Te replacing As or P at the interface of In0.5Al0.5As grown on InP(001), 1.43×10¹⁴ cm⁻² | DFT-HSE06 | ΔE (substituting for P in bulk InP, relative to the main interface site) 0.01 eV | E(P site, 4th atomic layer of InP) − E(main interface site) 0.00 eV | energy for P-site substitution in the second InP atomic layer with respect to the main interfacial site 0.00 eV | ΔE (substituting for As in bulk In0.5Al0.5As, relative to the main interface site) 0.08 eV